Calculated properties

r²SCAN+rVV10 gives intact Zn–O bond near the amorphous Al2O3/amorphous InGa3Zn2O8 interface (0.5 Å into the amorphous InGa3Zn2O8 from interface 2, total charge 0, reaction: Zn-O + H2 → Zn-H + H-O) (remark: one path at one site in one model; the H2 is bound to the site; not checked against measurements) a reverse barrier of 0.15 eV.
a collision-limit estimate on ωB97M-V//PBE0-D3(BJ) predicts that the gas-phase reaction ZrCp2I2 → ZrCp2I + I (remark: not checked against measurements) has a log10 of an upper bound on the high-pressure rate constant in s⁻¹ (200 °C) of -12.7, a log10 of an upper bound on the high-pressure rate constant in s⁻¹ (300 °C) of -7.6 and a log10 of an upper bound on the high-pressure rate constant in s⁻¹ (400 °C) of -3.9.
r2SCAN gives a Zn atom (bonded to 4 O at 1.93 to 2.15 Å) in amorphous In-Ga-Zn oxide (In:Ga:Zn = 3:1:2) (defect-free, quenched sample 3) (remark: such values missed their lab check; a learned potential made the glass) a quadrupole coupling C_Q of ⁶⁷Zn of -27.5 MHz and a field-gradient asymmetry η of 0.48.
r²SCAN+rVV10//rev-vdW-DF2 predicts that PH adsorbed on the Co(0001) surface (remark: the same calculation in rev-vdW-DF2 missed its lab check) has a formation energy (against PH3(g) and H2(g)) of -1.35 eV.
r2SCAN predicts that wurtzite AlN with 25% Mg and 8.33% W on the cation sublattice (fully relaxed, single Al32Mg12W4N48 SQS) (remark: the same calculation in r2SCAN+rVV10 missed its lab check) has an optical permittivity perpendicular to c of 4.94 and an optical permittivity along c of 5.17.
r²SCAN+rVV10 on rev-vdW-DF2 geometries predicts that an ordered monolayer of the sulfonic acid C18H38O3S (R-SO3H → RSO3* + ½ H2, R = octadecyl) on bare (0001)-oriented ruthenium surface (remark: not checked against measurements; a small difference, which magnifies errors) has a reaction energy per added molecule (on going from 3.17 to 3.97 per nm², negative if favourable) of -4.0 eV and a reaction energy per added molecule (on going from 3.97 to 4.54 per nm², negative if favourable) of -4.1 eV.
ωB97X-D3(BJ) gives the gas-phase protolysis Ir(acac)(CO)2 + HI → IrI(CO)2 + Hacac (Hacac: acetylacetone (enol), acac: acetylacetonate) a Ir-O distance (reacting bond in the first reactant) of 2.04 Å, a Ir-O Mayer bond order (reacting bond in the first reactant) of 0.94, a Hirshfeld charge on the Ir in the first reactant of 0.09 e, a H-I distance (reacting bond in the second reactant) of 1.61 Å and a H-I Mayer bond order (reacting bond in the second reactant) of 0.99.
rev-vdW-DF2 gives CH3C(O)CHC(CH2)O* ⟶ CH3C(O)CHCCH2* + O* at the Si-terminated (011) facet of IrSi (lattice constants b < a < c) a C-O distance in the transition state (breaking bond) of 2.47 Å, a magnitude of the transition state's imaginary frequency (rigid slab) of 143 cm-1, a net Bader charge on the adsorbate in the transition state of -2.50 e and a zero-point correction to the forward barrier of -0.09 eV.
LDA on r²SCAN+rVV10 geometries gives bulk rock salt (Fm-3m) AlN (remark: not checked against measurements) an energy relative to the bulk wurtzite (P63mc) phase of 188.1 meV per cation.
harmonic transition-state theory on optB88-vdW//rev-vdW-DF2 gives the elementary step SiCl3F* + * → SiCl3* + F* on tetragonal MoSi2(112) with Si termination (remark: the same calculation in rev-vdW-DF2 missed its lab check on barriers) a log10 of the forward rate constant in s⁻¹ (200 °C) of 0.7, a log10 of the forward rate constant in s⁻¹ (300 °C) of 2.7, a log10 of the forward rate constant in s⁻¹ (400 °C) of 4.1, a log10 of the backward rate constant in s⁻¹ (300 °C, per site at unit coverages) of -7.8 and a log10 of the reaction probability per collision from the gas (300 °C) of -9.5.
r²SCAN+rVV10 predicts that thiophene adsorbed on bare monoclinic HfO2(-111) (0.76 intact molecules per nm²) has a shortest bond from adsorbate S to surface Hf of 3.07 Å, a largest change in S-C bond length on adsorption of 0.018 Å and a largest change in C-C bond length on adsorption of 0.011 Å.
harmonic transition-state theory on r²SCAN+rVV10//rev-vdW-DF2 predicts that the TaN(10-11) surface reaction Ta(NH3)I2* → Ta(NH3)I* + I* (ε phase, N-terminated slab) (remark: the same calculation in rev-vdW-DF2 missed its lab check on barriers) has a log10 of the forward rate constant in s⁻¹ (200 °C) of 12.1, a log10 of the forward rate constant in s⁻¹ (300 °C) of 12.2, a log10 of the forward rate constant in s⁻¹ (400 °C) of 12.2 and a log10 of the backward rate constant in s⁻¹ (300 °C, per site at unit coverages) of 11.0.
scalar-relativistic r²SCAN gives an isolated pair of neutral Cs and W atoms (lowest electronic state found) an energy of the next electron configuration found above the lowest (0.4 Å apart) of 0.23 eV, an energy of the next electron configuration found above the lowest (0.5 Å apart) of 0.75 eV, an energy of the next electron configuration found above the lowest (0.7 Å apart) of 0.70 eV, an energy of the next electron configuration found above the lowest (1.2 Å apart) of 0.36 eV, an energy of the next electron configuration found above the lowest (1.3 Å apart) of 0.10 eV and an energy of the next electron configuration found above the lowest (1.4 Å apart) of 0.68 eV.
r2SCAN gives layered hexagonal (held flat) AlN with Lu on 25% of the cation sites (stress-free, one quasi-random Al36Lu12N48 cell) (remark: not checked against measurements) an energy relative to the wurtzite phase of 201.9 meV per formula unit.
r²SCAN+rVV10 gives monolayer MoSe2 with an adsorbed Ru_3 cluster (lowest-energy geometry found, no chemical reaction with the support) (remark: this method missed its lab check; rests on an intact structure that is metastable against reacting with the surface) an energy to detach one atom as an isolated adatom of 1.79 eV.
scalar-relativistic r²SCAN predicts that a neutral Rb atom interacting with a neutral In atom in vacuum (lowest state identified, negative values mean the indium end is negative) has a dipole moment (0.7 Å apart) of -5.26 D, a dipole moment (0.8 Å apart) of -4.82 D, a dipole moment (0.9 Å apart) of -4.85 D, a dipole moment (1 Å apart) of -5.23 D, a dipole moment (1.1 Å apart) of -5.74 D and a dipole moment (1.2 Å apart) of -6.26 D.
CCSD(T)//PBE0-D3(BJ) gives the gas-phase reaction AlH2(dmap) → AlH(CH3N(CH2)CH2CH(CH3)O) + H2 (dmap: 1-dimethylamino-2-propoxide) (remark: the same calculation in ωB97M-V missed its lab check) a reaction enthalpy at 298 K of 119.3 kJ/mol.
RPBE on r²SCAN+rVV10 geometries gives single Fe atom on free-standing ML 1T-SnS2 with a top-bottom S vacancy pair at the shortest possible separation (remark: not checked against measurements; assumes that the spin changes freely) a barrier to pass through the sheet from where it lands of 1.52 eV.
scalar-relativistic CCSD(T) gives a neutral B atom interacting with a neutral F atom in vacuum (lowest potential curve found, separated-atom asymptote set to zero) (remark: not checked against measurements) an interaction energy (0.25 Å apart) of 702.9 eV, an interaction energy (0.3 Å apart) of 480.6 eV, an interaction energy (0.35 Å apart) of 349.0 eV, an interaction energy (0.4 Å apart) of 261.6 eV, an interaction energy (0.45 Å apart) of 193.6 eV and an interaction energy (0.5 Å apart) of 140.1 eV.
RPBE on rescaled r²SCAN geometries predicts that a freestanding 0.76-nm-thick (110)-oriented thin film of Cu (space group Fm-3m, No. 225) (6 atomic layers thick, top surface covered by an ordered chlorine overlayer at 5.5 atoms nm⁻², T = 300 K, current ∥ [1-10]) (remark: not checked against measurements) has a ballistic conductance per width of 8.21 G₀/nm, a ballistic conductance per cross-sectional area of 0.817 ×10¹⁵ S/m², a ratio to the bulk's ballistic conductance per area of 0.730, a ratio to the bulk's conductivity (at the same constant relaxation time) of 0.580 and a ratio to the clean film's ballistic conductance (along the same crystal direction) of 0.659.
HISS predicts that an O vacancy with added N near the interface of amorphous HfO2 on amorphous InGa3Zn2O8 (2.5 Å into the amorphous InGa3Zn2O8 from interface 1) (remark: one site in one model; includes a wider rearrangement of the stack; its depth differs with its charge; the same calculation in HSE06 missed its lab check) has a transition level above valence band of amorphous InGa3Zn2O8 (+4/0) of 2.80 eV.
PBE0-D3(BJ) gives the gas-phase reaction BMe2(tBu) → BHMe2 + Me2C=CH2 (remark: the same calculation in ωB97M-V missed its lab check) an activation enthalpy at 298 K (one step) of 125.7 kJ/mol and an activation entropy at 298 K and 1 bar (one step) of -31 J/(mol K).
HISS gives interstitial Cl in amorphous In-Ga-O with an In/Ga atomic ratio of 1/5 (site where it sits as a chloride ion in charge state -1, Cl bonded to In at 2.55 Å and Ga at 2.65 Å, EF at the CBM, relative to ½Cl2) (remark: a learned potential made the glass; not checked against measurements; one site in one model) a formation energy (charge -1) of -1.12 eV.
ωB97X-D3(BJ) gives GaF3 + SiH2 → Ga(SiH2F)F2 (insertion, gas phase) a Hirshfeld charge on the Ga in the product of 0.57 e and a Hirshfeld charge on the Si in the product of 0.35 e.
r²SCAN-D4//rev-vdW-DF2 predicts that solid Rh(C5Me5)(cod) (molecular crystal, SG P21/c, 4 f.u./primitive cell, hypothetical packing modeled on the Co analog) (remark: the same calculation in rev-vdW-DF2 missed its lab check on differences between like compounds) has a static sublimation energy (no vibrations) of 101.9 kJ/mol, a sublimation enthalpy at 298 K of 96.9 kJ/mol and a D4 dispersion part of the static sublimation energy of 71.5 kJ/mol.
CCSD(T)//ωB97X-D3(BJ) gives bond scission in a free Ga(OSiH3) molecule yielding Ga and SiH3O (remark: not checked against measurements) a bond dissociation energy at 0 K of 5.12 eV.
r²SCAN+rVV10 on r²SCAN geometries predicts that an interstitial Ir atom in amorphous hydrogenated silicon nitride, a-SiN:H, containing 20 at.% H (charge +1, Fermi level at the gap centre, ⟨lowest-energy site⟩ averaged over the simulation cells) (remark: not checked against measurements; the glass is a bond-switching model; the glass settled further in some cells) has a solution energy (against bulk Ir) of 1.99 eV and a solution energy (against a free Ir atom) of -5.59 eV.
r2SCAN gives a Ga atom (with a share of the trapped electrons; neighbours O at 1.85, 1.89 and 1.90 Å; nearest metal In at 2.67 Å; 5.32 Å from the defect) at interstitial H (charge -1; as a hydroxyl; nearest metals Ga at 2.4 Å, In at 2.4 Å, In at 2.7 Å, Ga at 2.9 Å and In at 2.9 Å) in non-crystalline In–Ga–Zn oxide with [In]:[Ga]:[Zn] = 5:1:3 (remark: such values missed their lab check; a learned potential made the glass; the structure isn't a minimum in HSE06; metals trap two of the electrons, and in HSE06 such forms are almost never as stable as charge +1; includes a lasting rearrangement of the glass) a quadrupole coupling C_Q of ⁷¹Ga of 22.5 MHz and a field-gradient asymmetry η of 0.43.
r²SCAN molecular dynamics gives one impact of a neutral 25 eV Cl atom on clean (110)-oriented tungsten surface (launched straight down at a 0 K slab, toward a spot 0.1 Å from the highest W atom, on a line 0.10 Å from a top W and 1.48 Å from another W 2.1 Å below the top, depths counted down from the highest host atom, negative values lying above it) (remark: one trajectory, not a mean) a depth of the projectile (at 0.7 fs) of -3.56 Å, a depth of the projectile (at 5.9 fs) of -2.93 Å, a depth of the projectile (at 11 fs) of -2.30 Å, a depth of the projectile (at 16.3 fs) of -1.67 Å, a depth of the projectile (at 20.4 fs) of -1.39 Å and a depth of the projectile (at 27.4 fs) of -1.74 Å.
ωB97M-V//ωB97X-D3(BJ) predicts that loss of Br⁻ from gaseous TaCl3Br2⁻ to give TaCl3Br (remark: not checked against measurements) has a dissociation energy at 0 K of 2.34 eV.
r²SCAN-D4//ωB97X-D3(BJ) predicts that gaseous GeH2MeCl (name: chloro(methyl)germane) (remark: not checked against measurements) has a vertical ionization energy of 10.48 eV and an adiabatic ionization energy of 9.98 eV.
r2SCAN gives polar orthorhombic (Pca21) Hf0.5Zr0.5O2 with Y on 6.25% of the cation sites and compensating vacancies on 1.56% of the O sites ((001) film at -3% biaxial strain, one quasi-random Hf15Zr15Y2O63 cell, lowest unconstrained path found for polarization reversal in 32 formula units) (remark: not checked against measurements; the path passes a structure below both polar states) a switching barrier of 24.8 meV per formula unit.